CHfZr2 (space group Cm)
functional: r2SCAN
volumetric mass density: 8.41 g/cm³
energy relative to competing phases: 18 meV atom⁻¹
atomization energy per atom: 6.90 eV atom⁻¹
total DOS at the Fermi energy: 0.45 per eV per atom

AlTaWO7 (space group P21/c)
functional: r2SCAN+rVV10
volumetric mass density: 7.89 g/cm³
energy relative to competing phases: 34 meV atom⁻¹
atomization energy per atom: 6.90 eV atom⁻¹